Computed values

| formula | case | method | remark | result |
|---|---|---|---|---|
| adsorbate-free W(110) | surface W atom (bonded to 2 H and 10 W, and to C of the adsorbate; level with the adsorbate-free surface's top heavy atom) beside reacted Hf(NMe2)4 (split into C8H23HfN4 (on W) and H (on W)), surface coverage 0.88 nm⁻² | r2SCAN on r2SCAN+rVV10 geometries | other products may be lower | Q_Bader of W (ground state) 0.24 e; final-state Bader charge of W, including the core-hole charge -0.34 e |
| an isolated pair of neutral Al and In atoms | lowest electronic state found, spin-unrestricted | scalar-relativistic r2SCAN | - | N↑ − N↓ at 1.8 Å separation 2; N↑ − N↓ at 2 Å separation 2; N↑ − N↓ at 2.2 Å separation 2; N↑ − N↓ at 2.4 Å separation 2 |
| amorphous In-Ga mixed oxide with a molar In-to-Ga ratio of 1:1 | In atom (bonded to 7 O; 2.61 Å from the defect) at an O vacancy holding two H (charge +2; as one H on metal and a hydroxyl; the missing O was bonded to 1 In and 2 Ga; nearest metals Ga at 1.6 Å, In at 2.1 Å, Ga at 2.7 Å, Ga at 3.0 Å and In at 3.2 Å) | HSE06 on r2SCAN geometries | such values missed their lab check, which had only other elements; a learned potential made the glass | quadrupole coupling constant C_Q of ¹¹⁵In -216 MHz |
| Ni at the Σ5 (210)[001] symmetric tilt grain boundary in fcc Rh | one solute atom per 0.81 nm² | r2SCAN | not checked against measurements; the host has moments that may be an artifact | ΔE_seg,FS from substitutional bulk Rh, solute in as-cleaved position, negative if bound -0.08 eV |